{"compound": "Ga3AuBa", "space_group": "I4mm, No. 107", "method": "r2SCAN meta-GGA", "energy of formation [eV/atom]": -0.58}
{"compound": "Al2AgNaS2Te2", "space_group": "C2, No. 5", "method": "DFT (PBEsol)", "energy of formation [eV/atom]": -0.70}